According to PBEsol on r²SCAN+rVV10 geometries, a free-standing Hf$_{0.5}$Zr$_{0.5}$O$_2$ slab (parent phase: tetragonal P42/nmc, orientation: (101), cation layers: 5) (indices based on a 3.6 × 3.6 × 5.2 Å unit cell, layered Hf/Zr ordering, 1 adsorbed H$_2$O per face, 45 Å² surface cell) (remark: the same calculation in r2SCAN+rVV10 missed its lab check) has a surface energy per unit area (mean of both faces, relative to the crystal and free H2O at 0 K) of 0.62 J/m² and a mean H$_2$O uptake energy per molecule, relative to the adsorbate-free film (negative if downhill) of -1.670 eV.

According to r²SCAN+rVV10, an isolated slab with 8 metal-atom layers built from bulk P21/c HfO$_2$ in the (110) orientation (2 O replaced by 2 F apiece on each surface per 38 Å² cell) (remark: not checked against measurements) has a surface energy per unit area (mean of both faces, relative to the crystal and free HF and H2O at 0 K) of -0.17 J/m², an energy above the monoclinic bulk (space group P21/c), with HF and H$_2$O referenced to the free molecules at 0 K of -49.5 meV per cation, an E(products) − E(reactants) per O replaced by 2 F when the clean slab reacts with HF and liberates H$_2$O of -2.444 eV, a size of the vacuum-level shift from one face to the other of 0.00 eV and an IE shift vs. bare film (from bulk E$_v$, avg. of both faces) of 3.64 eV.